compound & symmetry & case & method & result \\
\hline
Ga4Te3Se & P3m1 & +2.25% shear strain between [0001] and [11-20] & rVV10 & elastic strain energy 0.371 meV/atom; shear stress τ 0.175 GPa \\
tetragonal La$_{2}$Pd$_{2}$O$_{5}$ & P4$_{2}$/m, tetragonal & [001]–[110] shear strain: +1.5% & DFT (PBEsol) & elastic strain energy 0.496 meV/atom; shear stress τ 0.772 GPa \\
tetragonal silver gallium oxide & I-42d, tetragonal & +1.2% uniaxial strain parallel to [110] & SevenNet-0 (machine-learned potential) & elastic strain energy 0.430 meV/atom; uniaxial tensile stress (negative in compression) 0.814 GPa \\
WOCl4 & I4 & +1% biaxial strain in the (001) plane, other dimensions held & r2SCAN+rVV10 & elastic strain energy 0.380 meV/atom; ⟨σ$_{∥}$⟩ (tension positive) 0.253 GPa \\
Ga3B4P7 & I-4m2 & -3% biaxial strain in the (100) plane & MACE-MPA-0 (machine-learned potential) & elastic strain energy 18.44 meV/atom; ⟨σ$_{∥}$⟩ (tension positive) -6.710 GPa \\
YAlF6 & Fm-3m & +1.5% biaxial strain in the (001) plane & BLYP & elastic strain energy 5.250 meV/atom; ⟨σ$_{∥}$⟩ (tension positive) 3.286 GPa \\
tetragonal Co$_{2}$RuSi$_{2}$ & I4/mmm, tetragonal & +1% equibiaxial strain in (001) & PET-OMat-S (machine-learned potential) & elastic strain energy 1.694 meV/atom; ⟨σ$_{∥}$⟩ (tension positive) 2.194 GPa \\
zinc-blende InP & F-43m & +2% biaxial strain in the (110) plane & DFT (r2SCAN) & elastic strain energy 8.530 meV/atom; ⟨σ$_{∥}$⟩ (tension positive) 2.606 GPa \\
trigonal In$_{2}$Ga$_{2}$As$_{3}$Sb & P3m1, trigonal & -1% equibiaxial strain in (0001) & PET-OMat-S (machine-learned potential) & elastic strain energy 1.659 meV/atom; ⟨σ$_{∥}$⟩ (tension positive) -0.937 GPa \\
rhombohedral BeZnTe$_{2}$ & R3m, rhombohedral & +4.5% equibiaxial strain in (0001) & DFT (PBEsol) & elastic strain energy 33.04 meV/atom; ⟨σ$_{∥}$⟩ (tension positive) 4.435 GPa \\
orthorhombic SiGe & Amm2, orthorhombic & [100]–[001] shear strain: +3% & revTPSS & elastic strain energy 4.064 meV/atom; shear stress τ 2.054 GPa \\
orthorhombic Ba$_{6}$Sr$_{2}$MgCa$_{3}$ & Imm2, orthorhombic & +0.75% uniaxial strain parallel to [100] & hybrid DFT (HSE06) & elastic strain energy 0.121 meV/atom; uniaxial tensile stress (negative in compression) 0.096 GPa \\
orthorhombic Ca$_{2}$PF & Pmmn, orthorhombic & +3% (001) biaxial strain, out-of-plane dimension fixed & MS1 & elastic strain energy 15.78 meV/atom; ⟨σ$_{∥}$⟩ (tension positive) 3.769 GPa \\
InGa2Al3As4Sb2 & Cm & +3% uniaxial strain along [100] & DFT (PBEsol) & elastic strain energy 6.032 meV/atom; uniaxial tensile stress (negative in compression) 2.521 GPa \\
GeSi7 & P-4m2 & +4.5% biaxial strain in the (001) plane, other dimensions held & DFT (PBEsol) & elastic strain energy 49.34 meV/atom; ⟨σ$_{∥}$⟩ (tension positive) 7.866 GPa \\
beta-indium monoselenide & P6$_{3}$/mmc, hexagonal & -1% uniaxial strain parallel to [11-20] & DFT (LDA) & elastic strain energy 0.554 meV/atom; uniaxial tensile stress (negative in compression) -0.623 GPa \\
monoclinic Ca$_{2}$La$_{4}$CoNi$_{3}$ & Cm, monoclinic & -2% equibiaxial strain in (001) & PET-OMat-S (machine-learned potential) & elastic strain energy 4.349 meV/atom; ⟨σ$_{∥}$⟩ (tension positive) -1.335 GPa \\
orthorhombic BaSeBr & Immm, orthorhombic & uniaxial strain ∥ [010]: -4.5%, transverse dimensions constant & DFT (PBEsol) & elastic strain energy 7.843 meV/atom; uniaxial tensile stress (negative in compression) -1.670 GPa \\
geikielite (magnesium titanate) & - & +1% equibiaxial strain in (11-20) & DFT (r2SCAN) & elastic strain energy 2.022 meV/atom; ⟨σ$_{∥}$⟩ (tension positive) 3.122 GPa \\
rhombohedral barium cyanamide & R-3m, rhombohedral & +0.5% equibiaxial strain in (0001) & SCAN+rVV10 & elastic strain energy 0.099 meV/atom; ⟨σ$_{∥}$⟩ (tension positive) 0.355 GPa \\
tetragonal CsMg$_{4}$PAs$_{2}$ & P4/mmm, tetragonal & +1% equibiaxial strain in (100) & DFT (LDA) & elastic strain energy 1.124 meV/atom; ⟨σ$_{∥}$⟩ (tension positive) 0.736 GPa \\
monoclinic CdZn$_{2}$SeTe$_{2}$ & P2, monoclinic & +2.4% uniaxial strain parallel to [010] & SCAN+rVV10 & elastic strain energy 2.586 meV/atom; uniaxial tensile stress (negative in compression) 1.639 GPa \\
hafnon (hafnium silicate) & - & +1% equibiaxial strain in (001) & DFT (r2SCAN) & elastic strain energy 2.734 meV/atom; ⟨σ$_{∥}$⟩ (tension positive) 3.976 GPa \\
scheelite-type scandium vanadate & I4$_{1}$/a, tetragonal & +1% equibiaxial strain in (110) & DFT (r2SCAN) & elastic strain energy 1.088 meV/atom; ⟨σ$_{∥}$⟩ (tension positive) 1.678 GPa \\